Simulation summary

We ran SevenNet-l3i5 (machine-learned potential) on LaYAl2O6 [Fm-3m] and found that its volume is 11 Å³ per atom.
We ran HSE06@PBE on GeSiO4 [C2/m] (same cell size and shape as HfSiO4) and found that its calculated band gap is 1.8 eV.